First-principles data

a-As₂Se₃, reaction As-As + H2O → As-OH + H-As of one molecule with one As-As bond, at one 2.57 Å bond picked for a low transition state and for a low product, with the attacked As bonded to 2 Se and 1 As, and the leaving As to 2 Se and 1 As at angles of 97° and 98° to the bond, with the molecule beside it, before it reacts; r²SCAN+rVV10 (remark: a learned potential made the glass); distance from the attacked As to the leaving As 2.56 Å; distance from the attacked As to the molecule's O 5.18 Å; distance from the molecule's O to the transferred H 0.97 Å; distance from the leaving As to the transferred H 5.87 Å